DFT results

HSE06 predicts that Al3AsSb2 (#115) has a mean electron mass of 0.20 m_e.
r2SCAN gives In2Al3GaP6 (P1) a mean electron mass of 0.35 m_e.
r2SCAN gives Ag2Cu2TiTe4 (#121) a mean electron mass of 1.08 m_e.
r2SCAN+D4 predicts that RbClF2 (#166) has a mean electron mass of 1.48 m_e.
PBEsol gives SiWO5 (#15) a mean electron mass of 1.01 m_e.
HSE06 predicts that ordered K0.5Na2.5H2F (#8) has a mean electron mass of 0.56 m_e.
PBEsol predicts that Cs2PtF4Cl2 (#139) has a mean electron mass of 0.98 m_e.
r2SCAN predicts that Ga4GeAs2Se (#121) has a mean electron mass of 0.05 m_e.